Computed values

At the harmonic transition-state theory on RPBE//rev-vdW-DF2 level, HCOOH* → CHOH* + O* on Mo(110) precovered with 1.8 CH2CHCHCH2/nm² (1.12 nm² cell) (remark: the layer has a lower arrangement that the search missed; the barrier may be too high, as the path starts above the reactants' lowest state; any barrier to entering the layer is left out) shows a log10 of the reactive sticking probability at 300 °C, assuming no blocking by the layer of -2.0.